With r2SCAN-L, we obtain for HfVGe (P4/nmm) (remark: doubtful: it includes the strain energy of another functional's geometry) an energy of formation of -0.61 eV/atom.
With r²SCAN, we obtain for HgMg4SSe4 (R3m) an energy of formation of -1.25 eV/atom.
With GGA-PBEsol, we obtain for NbTiC (Pmmn) an energy of formation of -0.59 eV/atom.
With LDA, we obtain for CaNi2Si2N (I4/mmm) (remark: doubtful: it includes the strain energy of another functional's geometry) an energy of formation of -0.95 eV/atom.
Calculations on ordered ZnSe0.75Te0.25 (R3m) with GGA-PBEsol yield an energy of formation of -0.58 eV/atom.
Calculations on TaHfV2N4 (Pmm2) with r²SCAN yield an energy of formation of -1.32 eV/atom.
With PET-OMat-S (machine-learned potential), we obtain for Li2TlBiBr6 (R-3) an energy of formation of -1.24 eV/atom.
Calculations on ordered AlSb0.5As0.5 (P4/mmm) with HSE yield an energy of formation of -0.06 eV/atom.
With GGA-PBEsol, we obtain for Sr2Ca4TeSe5 (C2) an energy of formation of -1.97 eV/atom.
With r²SCAN, we obtain for ordered K2S0.5Te0.5 (R-3m) an energy of formation of -1.22 eV/atom.
Calculations on La2PtGa3 (Imm2) with LDA (remark: doubtful: it includes the strain energy of another functional's geometry) yield an energy of formation of -0.81 eV/atom.
With HSE06+D3(BJ), we obtain for Sr2KTl3O4 (Cm) an energy of formation of -1.64 eV/atom.
With PET-OMat-S (machine-learned potential), we obtain for Mn3ZnS2Te2 (R3m) (remark: not the ground state) an energy of formation of -0.36 eV/atom.
Calculations on antiperovskite La3AlC with GGA-PBEsol yield an energy of formation of -0.17 eV/atom.
Calculations on L12 NiAu3 (Pm-3m) with MACE-MPA-0 (machine-learned potential) yield an energy of formation of 0.10 eV/atom.
Calculations on In4AlAs2Sb3 (Imm2) with SOGGA yield an energy of formation of -0.07 eV/atom.
Calculations on V2STe3 (P-3m1) with r2SCAN+rVV10 yield an energy of formation of -0.56 eV/atom.
Calculations on InAlGa2Sb4 (I-4) with PET-OMAD-S+D3(BJ) (machine-learned potential) yield an energy of formation of -0.03 eV/atom.
Calculations on V3W5 (Im-3m) with PET-MAD-S 1.6 (machine-learned potential) yield an energy of formation of -0.12 eV/atom.
Calculations on CdZn3S3Te (P3m1) with LDA (remark: doubtful: it includes the strain energy of another functional's geometry) yield an energy of formation of -0.65 eV/atom.
With rev-vdW-DF2, we obtain for Cs2TaSBr5 (I4mm) an energy of formation of -1.66 eV/atom.
With MACE-MPA-0 (machine-learned potential), we obtain for TaOs2In (Fm-3m) an energy of formation of -0.01 eV/atom.
Calculations on B2S2O9 (C2) with HSE06+D3(BJ) yield an energy of formation of -1.75 eV/atom.
With r²SCAN, we obtain for Cs2AgTaSe4 (Fddd) an energy of formation of -1.15 eV/atom.